Computed values

## orthorhombic Pd-In compound Pd₂In (Pnma)
TASK results
remark: not checked against measurements
(ρ₀λ)_a, constant mean free path: 21.5 ×10⁻¹⁶ Ω m²
ρ₀λ product along b (constant mean free path approximation): 11.0 ×10⁻¹⁶ Ω m²
ρλ along the c axis at constant λ: 10.2 ×10⁻¹⁶ Ω m²
ρλ averaged over directions at constant λ: 12.7 ×10⁻¹⁶ Ω m²

## tetragonal molybdenum boride (MoB) (I4₁/amd)
TASK results
remark: not checked against measurements
(ρ₀λ)_a, constant mean free path: 9.27 ×10⁻¹⁶ Ω m²
ρλ along the c axis at constant λ: 14.0 ×10⁻¹⁶ Ω m²
ρλ averaged over directions at constant λ: 10.4 ×10⁻¹⁶ Ω m²